{"compound": "zinc silicon diphosphide", "space_group": "Pna2_1", "system": "+0.75% [100] uniaxial strain", "method": "HSE06 hybrid DFT", "threshold energy for strong absorption (10 per micrometer) [eV]": 3.454, "reflectivity at 589 nm [%]": 26.52, "n(589 nm)": 3.123, "589 nm extinction coefficient": 0.000, "n(193 nm)": 2.228, "193 nm extinction coefficient": 2.672, "experiment": "unstrained ZnSiP2 (I-42d): refractive index = 3.31 (at 600 nm, in the basal plane, 300 K)"}
{"compound": "WCr2PtC", "space_group": "P4/mmm", "system": "+0.5% equibiaxial strain in (001)", "method": "r2SCAN meta-GGA", "average volume per atom [Å3/atom]": 12.8}
{"compound": "CoNiP", "space_group": "P4/nmm", "method": "DFT (PBEsol)", "wavenumber of the lowest-lying optical phonon at the Brillouin zone centre (negative if imaginary) [cm-1]": 114.4}
{"compound": "SrB2S4", "space_group": "R-3", "system": "+1% equibiaxial strain in (0001)", "method": "MACE-MPA-0 (machine-learned potential)", "E_strained − E_unstrained [meV/atom]": 1.287, "avg. in-plane stress (+ = tension) [GPa]": 0.880}
{"compound": "MnNi2Al3", "space_group": "P4/mmm", "method": "r2SCAN meta-GGA", "remark": "not the ground state; doubtful", "compression modulus [GPa]": 129}
{"compound": "MoRu4Al3", "space_group": "P4/mmm", "method": "HISS", "compression modulus [GPa]": 267}
{"compound": "CH3SnNO", "space_group": "Pnma", "method": "r²SCANh+SOC", "calculated VBM–CBM gap [eV]": 5.85}
{"compound": "AlCoF6", "space_group": "R-3", "method": "DFT (PBEsol)", "calculated VBM–CBM gap [eV]": 0.00}